DFT results

RPBE//rev-vdW-DF2 predicts that Mo(111) with adsorbed AlCl3 (remark: the same calculation in rev-vdW-DF2 missed its lab check on binding energies) has a Gibbs free energy change on adsorption (harmonic) at 200 °C and 10 Pa of -1.57 eV, a Gibbs free energy change on adsorption (harmonic) at 300 °C and 10 Pa of -1.31 eV and a Gibbs free energy change on adsorption (harmonic) at 400 °C and 10 Pa of -1.06 eV.

r2SCAN+rVV10//rev-vdW-DF2 gives CH3F adsorbed on Si-terminated C54-TiSi2(111) (remark: the same calculation in rev-vdW-DF2 missed its lab check on binding energies) a Gibbs free energy change on adsorption (harmonic) at 200 °C and 10 Pa of 0.76 eV, a Gibbs free energy change on adsorption (harmonic) at 300 °C and 10 Pa of 0.94 eV and a Gibbs free energy change on adsorption (harmonic) at 400 °C and 10 Pa of 1.12 eV.

rev-vdW-DF2 gives AlH(CH3)2 on the Al-terminated (110) surface of Al3Ta (remark: this method missed its lab check on binding energies) a Gibbs free energy change on adsorption (harmonic) at 200 °C and 10 Pa of -0.28 eV, a Gibbs free energy change on adsorption (harmonic) at 300 °C and 10 Pa of 0.00 eV and a Gibbs free energy change on adsorption (harmonic) at 400 °C and 10 Pa of 0.28 eV.

RPBE//rev-vdW-DF2 gives the adsorbate cyclo[CH(SiH3)CHCHCHCH] on a CoSi(100) slab with Co and Si both in the terminating layer (remark: the same calculation in rev-vdW-DF2 missed its lab check on binding energies; some starts fell apart, so it may be short-lived) a Gibbs free energy change on adsorption (harmonic) at 200 °C and 10 Pa of 0.68 eV, a Gibbs free energy change on adsorption (harmonic) at 300 °C and 10 Pa of 0.97 eV and a Gibbs free energy change on adsorption (harmonic) at 400 °C and 10 Pa of 1.25 eV.

rev-vdW-DF2 gives N2H4 adsorbed on Ir(211) (remark: this method missed its lab check on binding energies) a Gibbs free energy change on adsorption (harmonic) at 200 °C and 10 Pa of -0.78 eV, a Gibbs free energy change on adsorption (harmonic) at 300 °C and 10 Pa of -0.53 eV and a Gibbs free energy change on adsorption (harmonic) at 400 °C and 10 Pa of -0.27 eV.

optB88-vdW//rev-vdW-DF2 gives Al(N(CH3)2)2Cp adsorbed on Al/Rh-terminated RhAl(110) (remark: the same calculation in rev-vdW-DF2 missed its lab check on binding energies; some starts fell apart, so it may be short-lived) a Gibbs free energy change on adsorption (harmonic) at 200 °C and 10 Pa of -0.94 eV, a Gibbs free energy change on adsorption (harmonic) at 300 °C and 10 Pa of -0.57 eV and a Gibbs free energy change on adsorption (harmonic) at 400 °C and 10 Pa of -0.21 eV.

r2SCAN+rVV10//rev-vdW-DF2 predicts that Al/Co-terminated CoAl(110) with adsorbed CH3I (remark: the same calculation in rev-vdW-DF2 missed its lab check on binding energies; the slab's lower magnetic state isn't used) has a Gibbs free energy change on adsorption (harmonic) at 200 °C and 10 Pa of -0.10 eV, a Gibbs free energy change on adsorption (harmonic) at 300 °C and 10 Pa of 0.13 eV and a Gibbs free energy change on adsorption (harmonic) at 400 °C and 10 Pa of 0.35 eV.

rev-vdW-DF2 predicts that Cu(111) with adsorbed CH3CH(CH3)NC(CH3)NC(CH3)CH3 (remark: this method missed its lab check on binding energies) has a Gibbs free energy change on adsorption (harmonic) at 200 °C and 10 Pa of 0.52 eV, a Gibbs free energy change on adsorption (harmonic) at 300 °C and 10 Pa of 0.84 eV and a Gibbs free energy change on adsorption (harmonic) at 400 °C and 10 Pa of 1.16 eV.